First-principles data

Sn2GeSi2C (Cm) by DFT (r2SCAN) => nearest-neighbor distance averaged over Ge atoms 2.383 Å, nearest-neighbor distance averaged over Sn atoms 2.226 Å
Si4CSnGe2 (Cm) by DFT (PBEsol) => nearest-neighbor distance averaged over Ge atoms 2.335 Å, nearest-neighbor distance averaged over Sn atoms 2.207 Å
CSiGe2 (Pmn21) by DFT (r2SCAN) => nearest-neighbor distance averaged over Ge atoms 2.053 Å